Calculated properties

| Crystal | Space group | System | Method | Remark | Result |
|---|---|---|---|---|---|
| bilayer of GaSe-type Ga2SSe (Se-Ga-Ga-S from the bottom) on SnS2 midway between AbC AbbA and AbC BccB stacking | - | site order bottom to top, uppercase = anion, coherently strained layers | HSE06-D3(BJ) on r²SCAN+rVV10 geometries | not checked against measurements | electrostatic potential step (vacuum above minus below) -191.2 mV |
| wurtzite GaN | - | aluminum–fluorine complex (Al_Ga–F_N), defect charge of 0 | r2SCAN | such values missed their lab check | initial-state N 1s binding-energy shift from the perfect crystal (one atom 2.0 Å from the defect's centre) -0.36 eV; initial-state N 1s binding-energy shift from the perfect crystal (one atom 2.2 Å from the defect's centre) -0.18 eV; initial-state N 1s binding-energy shift from the perfect crystal (one atom 2.4 Å from the defect's centre) -0.06 eV; initial-state N 1s binding-energy shift from the perfect crystal (one atom 3.2 Å from the defect's centre) 0.08 eV; initial-state N 1s binding-energy shift from the perfect crystal (one atom 3.3 Å from the defect's centre, the lower in value of 2 sorts there) 0.05 eV; initial-state N 1s binding-energy shift from the perfect crystal (one atom 3.3 Å from the defect's centre, the higher in value of 2 sorts there) 0.23 eV |
| hydroxylated α-Al2O3(0001) surface with 15.3 bridging OH groups per nm² | - | band of the bend of OH bonded to two Al and Ru (the higher in wavenumber of 2 such; one mode per cell) at the reacting site after the step Ru(chd)(CO)3 → Ru(chd)(CO)2* + CO (chd = 1,3-cyclohexadiene), cell covering 1.4 square nanometres | rev-vdW-DF2 | such values missed their lab check in r2SCAN+rVV10; the product may have lower forms | harmonic wavenumber 1107 cm-1 |
| c-Si | - | gold–iron complex (Au_Si–Fe_i), charge +1, spin 1, about Cs symmetry, nucleus: Si with 4 Si at 2.34 to 2.36 Å, 5.93 Å from the atom with the most spin | DD-PBE0 on HSE06 geometries | may be spin-contaminated; the isotropic part lacks core polarization | isotropic ²⁹Si hyperfine coupling a 5.71 MHz; axial ²⁹Si hyperfine coupling b (A∥ = a + 2b) 1.88 MHz |
| hydroxylated monoclinic HfO2(-111), with 2.3 terminal OH and 2.3 bridging OH per nm² | - | reaction O-Zr(C5H5)(NMe2)2* + H2O → O-Zr(C5H5)(NMe2)(OH)* + HNMe2 (co-reactant's ligand exchange; following O-H* + ZrCp(NMe2)3 → O-Zr(C5H5)(NMe2)2* + HNMe2; the grafted Zr is bonded to two O of the surface), 1.31 nm² cell | r²SCAN+rVV10 | - | Bader charge of the reacting Hf atom at the transition state 2.72 e; Bader charge of the reacting Zr atom at the transition state 2.44 e; Bader charge of the reacting N atom at the transition state -1.25 e; Bader charge of the reacting O atom at the transition state -1.27 e; Bader charge of the reacting H atom at the transition state 0.57 e |
| OH on S's site in free-standing monolayer WSSe (Janus 2H) | - | - | rev-vdW-DF2 | - | most stable charge with Fermi level in mid gap 1 e |
| oxidation of the Ge–Si bond in SiGe (modeled by the cluster GeH(SiH3)(OH)-SiH3) by H2O2 combined with HF in aqueous solution | - | +3 explicit H2O, [preassociated etchant] = 1 M, stepwise oxidation | LC-ωPBE-D3(BJ)/SMD//B3LYP-D4 | this method missed its lab check; ωB97M-V's barriers for Ge and SiGe are far above those from measured etch rates | Gibbs energy barrier at 25 °C (largest rise from the reactants or any minimum reached first) 118.8 kJ/mol; log10 of the Eyring rate per bond in s⁻¹ (25 °C, 1 mol/L of preassociated etchant) -8.0 |
| surface reaction Hf(CH3O)(ads) + H(ads) → Hf(ads) + CH3OH(ads) on Hf/N-terminated HfN(100) | - | - | rev-vdW-DF2 | the saddle is only one stage's, and another may be higher; DFT didn't follow the whole path | Hf-O distance in the transition state (breaking bond) 2.30 Å; O-H distance in the transition state (forming bond) 1.21 Å; magnitude of the transition state's imaginary frequency (rigid slab) 1315 cm-1; net Bader charge on the adsorbate in the transition state 0.01 e; zero-point correction to the forward barrier -0.04 eV |
| SiC | F-43m | Be on Si's site at the C core of the Lomer edge dislocation, Burgers vector 1/2⟨110⟩, line along ⟨110⟩, glide plane (001), core structure: 5/7 ring, one defect per 12.3 Å of line | dielectric-dependent r²SCAN hybrid on r²SCAN geometries | the same calculation in r2SCAN missed its lab check in Si; the crystal between the cell's cores is strongly sheared | binding energy to the dislocation (positive if they attract, Fermi level at mid-gap, charge 0 at the core and -1 in the bulk) 0.97 eV |
| Si-terminated HfSi(210) (lattice constants b < c < a) with adsorbed SiH3OCH3 | - | - | detailed balance with unit sticking on rev-vdW-DF2 | this method missed its lab check on binding energies | log10 of the desorption rate constant in s⁻¹ (200 °C) 0.3; log10 of the desorption rate constant in s⁻¹ (300 °C) 3.3; log10 of the desorption rate constant in s⁻¹ (400 °C) 5.4 |
| cubic O3Y2 | Ia-3 | calcium–zirconium complex (Ca_Y–Zr_Y), charge -1, spin 1/2, on the Y site with 6 O at a mean 2.28 Å and the Y site with 6 O at a mean 2.28 Å, about C1 symmetry, nucleus: Zr with 6 O at 2.14 to 2.29 Å, part of the defect and with the most spin | PBEsol on HSE06 geometries | hardly checked against measurements for such a metal; the isotropic part lacks core polarization | axial ⁹¹Zr hyperfine coupling b (A∥ = a + 2b) -8.80 MHz |
| H at an interstitial site in amorphous In-Ge oxide (In:Ge = 5:1 at. ratio) | - | charge -1, hydroxyl O bonded to In at 2.23, 2.34 and 2.35 Å, next O at 2.4 Å from H | r2SCAN | a learned potential made the glass; this method's wavenumbers just missed their lab check | harmonic O-H stretch wavenumber 3644 cm-1; O-H bond length 0.972 Å; Bader charge of H 0.60 e |